Calculations on Co1 Cu3 Pt2 Ti2 (Pm, No. 6) with r²SCAN yield a TiPtCu₂–TiPtCo₂ mixing energy (P21/m endmembers as reference) of 35.99 meV atom⁻¹.